Computed values

Task: estimate the r2SCAN ΔSCF on r2SCAN+rVV10 geometries result for an O atom (in C11H10Co2O5; bonded to C, and to Hf of the surface; one of 2 alike) of the adsorbed product of the step CCTBA → CO* + C11H10Co2O5* (CCTBA dissociates at its Co-C bond) on bare (-111) surface of monoclinic HfO₂ (coverage 0.76 per nm²) (remark: its lab check passed, but had no case like this; the product may have lower forms).
Answer: initial-state contribution to the O 1s core-level shift relative to the substrate peak 2.98 eV

Task: estimate the LDA result for MoSSe (S-Mo-Se upward) sliding atop MoSSe (Se-Mo-S upward) from AbA BcB to AbA CaC stacking (at -4% biaxial strain, sites lettered from the bottom, anions in capitals) (remark: not checked against measurements).
Answer: monolayer (1L) 2D stiffness C11 183.1 N/m and monolayer (1L) 2D stiffness C12 36.2 N/m

Task: estimate the optB88-vdW//rev-vdW-DF2 result for the dissociation of adsorbed (CH₃)₂NNH₂ into CH₃N(CH₂)NH₂* and H* on Ru(0001) bearing 1.3 hexafluoroacetylacetonate per nm² (1.59 nm² cell, hfac: hexafluoroacetylacetonate) (remark: the same calculation in rev-vdW-DF2 missed its lab check on clean surfaces' barriers; the clean surface's cell may differ in width).
Answer: ETS(covered) − ETS(clean), both relative to the gas phase -0.70 eV

Q: What does r2SCAN on HSE06 geometries give for a substitutional S dopant neighboring a substitutional Bi dopant in diamond-cubic Ge (at the measured lattice, charge 0, spin 1/2, about Cs symmetry, nucleus: Bi with 3 Ge at 2.69 to 2.72 Å, part of the defect, 3.58 Å from the atom with the most spin) (remark: this charge is never the stable one; sensitive to the k-mesh; the isotropic part lacks core polarization)?
A: The ²⁰⁹Bi isotropic hyperfine coupling constant A_iso is 331 MHz and the b for ²⁰⁹Bi (A∥ = a + 2b) is -11.9 MHz.

Q: What does r2SCAN give for Sb substituting for Si at the coincidence interface of B20 CoSi(001) with N-terminated TiN(111) (substituting on the most compressed Si site, one solute atom per 1.15 nm², matched at 6:15 surface cells, rotated by 0°, TiN strained by 1.5% and -2.4%) (remark: not checked against measurements; an idealized interface, with no sites tried inside the TiN; r2SCAN probably overstates its magnetism; may not be fully relaxed; the host has moments that may be an artifact; the interface was relaxed in a higher electronic state)?
A: The segregation energy E_seg (zero: solute substituting in bulk CoSi, negative: bound) is -0.38 eV.

Task: estimate the r2SCAN result for an O atom (bonded to 4 In; 2.87 Å from the defect) at an O vacancy (charge 0; the missing O was bonded to 3 In; nearest metals In at 1.5 Å, In at 1.9 Å, In at 2.7 Å, In at 2.8 Å and Zn at 2.9 Å) in amorphous In-Zn oxide (In:Zn = 5:1) (remark: such values missed their lab check; a learned potential made the glass).
Answer: electric quadrupole coupling constant C_Q of the O-17 nucleus 2.32 MHz and asymmetry parameter of the nuclear quadrupole interaction 0.68

Q: What does a mean-field microkinetic model on RPBE//rev-vdW-DF2 (worse than guessing on published processes) give for thermal ALD of TiSi2 on Si/Ti-terminated C54-TiSi2(131) (axes a < b < c) from TiCpCl3, then SiH3Cl (doses: 10 Pa for 2 s then 100 Pa for 10 s, with 5 s purges) (remark: this model missed its lab check; the model has no sink for the precursor's carbon, so any that stays limits growth; saturation is unsure, as dense layers rebuild the surface; no growth of TiSi2; that may be false, as this functional puts deposition too far uphill)?
A: The net growth per cycle (GPC) of Si at 100 °C is 0.00 atoms/nm² and the net growth per cycle (GPC) of Ti at 100 °C is 0.00 atoms/nm².

Q: What does r2SCAN give for a substitutional Os impurity at the Ti site in rutile TiO₂ in P4₂/mnm (net spin 0 μB at charge +4 and 1 μB at charge +3) (remark: an unsure charge correction; depends on the cell's size; from an extrapolated curve; such barriers missed their lab check, and real ones can be far lower)?
A: The classical barrier to electron trapping by the defect in charge state +4, from configuration-coordinate curves is 0.51 eV.

Q: What does r2SCAN ΔSCF on r2SCAN+rVV10 geometries give for a C atom (bonded to 2 H and 2 C; one of 2 alike) of intact adsorbed BuOH on bare Co(0001) slab (coverage 1.19 per nm²) (remark: not checked against measurements; the hole is probably overscreened in this small cell)?
A: The core-level C 1s binding-energy shift (relative to C bonded to 2 H and 2 C in gaseous BuOH, a mean over 2 such atoms, after adding the adsorbate-free surface's work function) is -0.47 eV and the final-state (screening) part of the C 1s shift (relative to C bonded to 2 H and 2 C in gaseous BuOH, a mean over 2 such atoms, after adding the adsorbate-free surface's work function) is -1.93 eV.

Task: estimate the rev-vdW-DF2 result for the reaction 4 W(s) + N2H4(g) → 2 W2N(s) + 2 H2(g) (remark: not checked against measurements).
Answer: electronic reaction energy ΔEr -1.82 eV, Gibbs free energy change at 200 °C for gaseous reactants and products each at 1 bar -2.67 eV, Gibbs free energy change at 300 °C for gaseous reactants and products each at 1 bar -2.75 eV and Gibbs free energy change at 400 °C for gaseous reactants and products each at 1 bar -2.83 eV

Q: What does r2SCAN give for an In atom (bonded to 6 O; 2.93 Å from the defect) at interstitial H (charge +1; as a hydroxyl; nearest metals In at 2.4 Å, In at 2.6 Å, In at 2.6 Å, In at 2.8 Å and In at 2.9 Å) in non-crystalline In-Ga oxide of metal composition In:Ga = 3:1 (remark: not checked against measurements; a learned potential made the glass; without the cell's charged background, about 0.2 eV higher per unit of positive charge; with the core hole its sign may differ)?
A: The In 1s binding energy shift in the initial-state approximation, relative to the In mean in the pristine film is 0.06 eV and the initial-state contribution to the In 1s binding energy shift, referenced to the same atom with no defect present is 0.19 eV.

Task: estimate the r2SCAN result for the Si-O pair (Si on Mo's site and interstitial O) in Mo in Im-3m (108-site supercell, 3.30 Å apart, sharing 2 host neighbours, O beside 4 Mo).
Answer: change in total relaxation volume on association of the two defects 0.5 Å3, largest shift in position of any host atom 0.34 Å, net Bader charge of silicon -0.55 e, shortest silicon-molybdenum distance 2.68 Å, Si off-site displacement 0.08 Å and net Bader charge of oxygen -1.25 e